First-principles data

crystal & symmetry & system & theory & remark & result \\
\hline
Ga3B2N4Sb & Cm, no. 8 & - & DFT-PBEsol & - & DOS within ~0.2 eV of EF 0.120 states/eV per atom \\
Ga4P3Bi & I-42m, no. 121 & - & DFT-HSE06 & - & calculated minimum direct band gap 1.293 eV; 50th-percentile optical transition energy 4.575 eV \\
Al2NP & R3m, no. 160 & at 4 GPa & DFT-HSE06 & - & calculated E_gap 0.3 eV \\
MnAg3 & I4/mmm, no. 139 & - & DFT-HSE06 & not the ground state & calculated E_gap 0.0 eV \\
HgZn3Te4 & I-42m, no. 121 & - & PET-OMAD-S+D3(BJ) (machine-learned potential) & without LO-TO splitting & maximum zone-center phonon frequency (no LO-TO splitting) 206 cm⁻¹ \\
GaAl2P3 & Cc, no. 9 & - & DFT-r2SCAN & - & orientationally averaged effective hole mass (harmonic average) 0.320 m₀ \\
Ni5Au & P4/mmm & - & DFT (LDA) & - & formation energy 0.1 eV per atom \\
MgMo5Te8 & F-43m, no. 216 & - & DFT-PBEsol & - & lowest zone-centre optic mode frequency (negative when imaginary) 43.30 cm⁻¹ \\